Computed values

According to RPBE//rev-vdW-DF2, C2H5* + O* -> C2H4* + OH* on Ru (10-11) (remark: a lower path, on which other bonds change too, may exist) has an activation barrier from the separately adsorbed reactants of 1.37 eV.
According to rev-vdW-DF2, Mo(OH)* + H* -> Mo* + H2O* on molybdenum(321) (remark: this method missed its lab check; the saddle is only one stage's, and another may be higher; DFT didn't follow the whole path) has an activation barrier from the separately adsorbed reactants of 1.87 eV.